DFT results

Formula	Space group	System	Method	Remark	Result
orthorhombic KH₂MnPO₅	Pmn2₁	(100)-oriented surface, t_film = 5.7 Å	LDA+U	not the ground state	maximum local spin moment 4.670 μ_B
CoPt4	I4/m	(110) surface, 12.9 Å film	PBEsol+DMFT	-	largest lasting magnetic moment of any d shell in the paramagnetic regime 1.604 μ_B; max. instantaneous d moment 1.910 μ_B; mass enhancement factor 2.594
orthorhombic AgCuAu₂Sn₂	Immm	(001)-oriented surface, t_film = 20.3 Å	rev-vdW-DF2	-	WF 4.48 eV
tetragonal TiNi₂Cu	P4/mmm	neutral nickel antisite on the copper site, 32 atoms per supercell, pure elements as reference	PET-OMat-S (machine-learned potential)	-	formation energy -0.10 eV
cubic Pb₂AlBiO₆	Fm3̄m	-	SG4	-	V/N 12.7 Å^3/atom
trigonal Hf₄CN₃	P3̄m1	(101̄0)-oriented surface, t_film = 13.6 Å	DFT-HSE06	-	WF 3.43 eV
orthorhombic Hf₂TiSiGe	Pmc2₁	-	DFT-HSE06	-	E_form -0.81 eV per atom
monoclinic ordered InP₀.₅As₀.₅	Pm	neutral arsenic vacancy (site 1 of 3), 24 atoms per supercell, pure elements as reference	DFT-PBEsol	-	formation energy 2.29 eV